[DFT-HSE06] Mg3Pt2Cu (P4/mmm): mean atomic volume = 15.6 Å³ per atom
[PET-OMat-S (machine-learned potential)] CsRb₂InCl₆ (#146): mean atomic volume = 37.8 Å³ per atom
[PET-OMAD-S (machine-learned potential)] PbSbO₂Br (#107): mean atomic volume = 19.1 Å³ per atom
[HSE06+D3(BJ)] In₃GaTe₂Se₂ (#8): mean atomic volume = 30.0 Å³ per atom
[DFT (LDA)] NbIrSn (#216): mean atomic volume = 19.1 Å³ per atom
[DFT-HSE06] Ta₄NiIr₇ (#12), +2% biaxial strain in the (001) plane: mean atomic volume = 15.2 Å³ per atom
[AM05] PtB2 (Pmmn): mean atomic volume = 9.7 Å³ per atom
[DFT-r2SCAN] Cd₂Zn₃S₂Se₃ (#44), -2.25% uniaxial strain along [010]: mean atomic volume = 23.4 Å³ per atom
[DFT-r2SCAN] SrPb₄SeS₄ (#44): mean atomic volume = 27.5 Å³ per atom
[DFT-r2SCAN] LaPdSi (#187), -1.2% uniaxial strain along [1-100]: mean atomic volume = 22.5 Å³ per atom
[DFT-PBEsol] ScInGa₂N₄ (#156), at 1.5 GPa: mean atomic volume = 13.0 Å³ per atom
[DFT-PBEsol] SrAsH (#11), +0.8% biaxial strain in the (010) plane: mean atomic volume = 21.7 Å³ per atom
[DFT-PBEsol] Si₄GePd₃ (#146): mean atomic volume = 14.9 Å³ per atom
[DFT-PBEsol] MgMoNi₂C (#123): mean atomic volume = 12.0 Å³ per atom
[DFT (LDA)] Ag₂CuAsS₄ (#121): mean atomic volume = 20.1 Å³ per atom
[r2SCAN-L] Ca₃S₂Se (#71): mean atomic volume = 23.7 Å³ per atom
[PET-MAD-S 1.6 (machine-learned potential)] AuCu₂VSe₄ (#111): mean atomic volume = 23.2 Å³ per atom
[OFR2] ZnYScAl (#216): mean atomic volume = 20.6 Å³ per atom
[DFT-PBEsol] Ga₃AlPAs₃ (#25): mean atomic volume = 22.1 Å³ per atom
[rMS-RPBEl] TaTiN₂ (#189): mean atomic volume = 10.3 Å³ per atom
[r2SCAN+SOC] Cu2In4BiSbTe4 (C222): mean atomic volume = 32.5 Å³ per atom
[r2SCAN+SOC] Ga₅P₄Bi (#160): mean atomic volume = 22.3 Å³ per atom
[DFT-r2SCAN] CsRb₃Br₈ (#8): mean atomic volume = 42.8 Å³ per atom
[DFT-PBEsol] InGa₄AlSb₆ (#156), -4.5% uniaxial strain along [11-20]: mean atomic volume = 29.0 Å³ per atom